Computed values

compound & symmetry & case & functional & E_vac − EF [eV] \\
\hline
Sn3S2 & No. 11 & freestanding sheet, 1 monolayer & rev-vdW-DF2 & 4.56 \\
RuNi2Cu2 & No. 12 & (001)-oriented surface, 4.1 Å slab & PBEsol & 4.50 \\
WMoTe4 & - & As on the Te site (site 4 of 4) in a sheet, with 4.17% arsenic & PBE & 4.37 \\
NiAl & - & slab model of the (110) surface, ~8 Å thick & PBE & 4.62 \\
PdSi & Pmmn & (001) surface, 20.0 Å film & vdW-DF & 3.95 \\
SrAlGe & - & (11-20) film, about 11 Å thick (on the ordered crystal's own axes), with Cu for the outermost Al & r2SCAN & 3.26 \\
TiCd & No. 129 & (100)-oriented surface, 4.3 Å slab & PBEsol & 3.89 \\
OsSbS & No. 14 & (001)-oriented surface, 8.7 Å slab & HSE06 & 4.80 \\